Computed values

With r²SCAN, we obtain for the (010) facet of ScLuY₂O₆ (P2₁/c, No. 14) (10.9 Å film) an E_surf of 1.51 J/m². Calculations on neutral antisite Rh on the Zr sublattice (Rh_Zr) in Zn₃AuRhIrZr₃ (P3, No. 143) (27-atom cell) with r2SCAN+SOC yield a density of states N(E) averaged over approximately EF ± 0.4 eV of 0.547 states/eV per atom. With r²SCAN, we obtain for a neutral Mg vacancy in CaMgPO4F (C2/c) (48-atom cell) a calculated largest energy gap near the Fermi level of 6.522 eV and a calculated E_LUMO − E_HOMO of 0.034 eV. With GAM, we obtain for the (100) facet of WP₂ (Cmc2₁, No. 36) (9.5 Å film) an E_vac − EF of 4.69 eV. With LDA, we obtain for the (100) facet of Al₄InN₅ (I4̄, No. 82) (14.2 Å film) an ionization potential of 6.09 eV. With HSE06, we obtain for YNiAu (P21/c) a calculated energy gap of 0.00 eV. Calculations on the (001) facet of RuPS (P2₁/c, No. 14) (8.1 Å film) with PBEsol yield an E_surf of 1.14 J/m². Calculations on the (010) surface of TiNb2Mo3 (Cmm2) (11.3 Å film) with PBEsol yield an E_surf of 2.65 J/m². Calculations on Sb substituting for Se (site 1 of 5) in Cd8Se5Te3 (Pm) (1 in 10) with r²SCAN yield a unit-cell edge length a of 7.322 angstrom, a lattice constant b of 4.416 angstrom, a lattice constant c of 15.58 angstrom, a doped-site bond distance d_avg, averaged over the 4 nearest neighbours of 2.753 angstrom and a relative change in volume per atom of 1.116 %. Calculations on the (101̄0) facet of Ni₃Nb₂Si (P6₃/mmc, No. 194) (8.3 Å film) with r²SCAN yield an E_surf of 2.60 J/m². With PET-MAD-S 1.6 (machine-learned potential), we obtain for the (101) surface of Zr2Ge (I4/mcm) (6.2 Å film) an E_surf of 1.82 J/m². With PBEsol, we obtain for SnZrCa₂S₆ (P2₁/c, No. 14) an electron effective mass of 0.49 m₀. Calculations on a neutral Pt vacancy (V_Pt) (site 3 of 3) in Pt₅S₄Se₆ (P3̄m1, No. 164) (60-atom cell) with HSE06+D3(BJ) yield a calculated largest energy gap near the Fermi level of 0.251 eV and a calculated E_LUMO − E_HOMO of 0.251 eV. With HSE06, we obtain for the (010) facet of InHg₂Se (C2/m, No. 12) (10.2 Å film) an ionization potential of 4.60 eV. With PBEsol, we obtain for IrCs₄S₂O₂ (P1̄, No. 2) a crystal density of 5.236 g cm⁻³, an avg. NN distance rNN of 2.481 angstrom, a unit-cell edge length a of 6.414 angstrom, a lattice constant b of 6.642 angstrom, a lattice constant c of 6.666 angstrom and a mean nearest-neighbour distance of O of 1.810 angstrom. Calculations on a free-standing 2D crystal of WSTe (R3m, No. 160) (1 layer) with rVV10 (remark: doubtful) yield an electron affinity of 4.62 eV. Calculations on a thin film exposing the (100) face of PdTi (about 11 Å thick, with Ni for the outermost Pd) with LDA yield a calculated energy gap of 0.00 eV. Calculations on a neutral Au vacancy (V_Au) (site 3 of 3) in Cu₆Au₅Ni (Cmmm, No. 65) (36-atom cell) with HSE06 yield a density of states N(E) averaged over approximately EF ± 0.4 eV of 0.231 states/eV per atom. Calculations on Bi₂Ca₅O₂ (P4/mmm, No. 123) with SevenNet-0 (machine-learned potential) yield a c44 of 24.68 GPa, a maximum zone-centre vibrational frequency of the computational cell of 364.4 1/cm, a polycrystalline Poisson's ratio ν (Hill average) of 0.293, a polycrystalline P-wave velocity of 4.061 km/s, a S-wave velocity of the polycrystalline material of 2.198 km/s and a Debye temperature from elastic constants of 250.3 K. Calculations on HgZn2S3 (Imm2) with PBEsol yield an average volume per atom of 21.1 Å^3/atom. With PBEsol, we obtain for neutral interstitial H (Hᵢ) in CoRuSrO₆ (P312, No. 149) (27-atom cell) a net spin magnetisation per cell of 3.967 Bohr magnetons and a largest on-site spin moment of 1.001 Bohr magnetons. With LDA, we obtain for the (100) facet of RhIr₂Fe (I4/mmm, No. 139) (5.7 Å film) a net magnetic moment μ of 0.78 μB per atom. Calculations on Pt₂CoSi₃ (P2₁/m, No. 11) with rSCAN yield a density of states N(E) averaged over approximately EF ± 0.4 eV of 0.250 states/eV per atom. Calculations on a F atom occupying an O lattice site (F_O) in CmO₂ (Fm3̄m, No. 225) (1 in 16) with PBEsol yield a net spin magnetisation per cell of 49 Bohr magnetons and a largest on-site spin moment of 5.783 Bohr magnetons. Calculations on a Ba atom occupying a La lattice site (Ba_La) (12-fold site) in Cu₃PdLa₃ (C2, No. 5) (1 in 15) with HSE06 yield a density of states N(E) averaged over approximately EF ± 0.4 eV of 0.668 states/eV per atom. With PBEsol+DMFT, we obtain for a Fe atom occupying a Mn lattice site (Fe_Mn) in MnTiSc₂Si₂ (P4̄m2, No. 115) (1 in 4) a largest local d moment surviving at long times in the paramagnet of 1.894 Bohr magnetons and a largest instantaneous d-shell moment m_inst of 2.654 Bohr magnetons. Calculations on BeSr₂P₂ (Cmc2₁, No. 36) with PBEsol yield a K0 of 49 GPa. With PBEsol+D3(BJ), we obtain for a neutral Mg-on-Cd antisite (site 1 of 2) in MgCdS2 (P3m1) (32-atom cell) a calculated largest energy gap near the Fermi level of 2.127 eV and a calculated E_LUMO − E_HOMO of 2.127 eV. Calculations on the (11-20) surface of Y2HfN3 (P-3m1) (10.0 Å film) with r²SCAN yield an avg. NN distance rNN of 2.204 angstrom, a height difference between the highest and lowest nuclei in the film of 8.592 angstrom and a shortest interatomic distance of 2.067 angstrom. With PBEsol+D3, we obtain for the (110) facet of AgCs₅Br₄ (I4/mmm, No. 139) (3.6 Å film) an ionization potential of 3.28 eV. With GAM, we obtain for the (101) facet of PtV₈ (I4/mmm, No. 139) (5.7 Å film) an E_vac − EF of 3.71 eV. Calculations on the (0001) facet of Zn₃Zr (P6₃/mmc, No. 194) (6.5 Å film) with MS-B86bl yield an E_vac − EF of 3.92 eV.